Computed values

| crystal | functional | result |
|---|---|---|
| GeSi grown at 900 °C with 35% Si and Al doping of 10^19.5 cm⁻³ | VASP (PBEsol) | log10 p (cm^-3) 19.51; chemical potential excess over saturation -0.416 eV |
| SiGe grown at 700 °C with 10% Ge and Ga doping of 10^20.1 cm⁻³ | Our DFT code (r2SCAN) | log10 p (cm^-3) 20.10; thermal ionisation energy of the acceptor 0.0367 eV; chemical potential excess over saturation 0.100 eV |